Computed values

With r²SCAN, we obtain for the (113) facet of TiNi9Si2 in P4/mmm (NM calculation) a work function of 5.03 eV.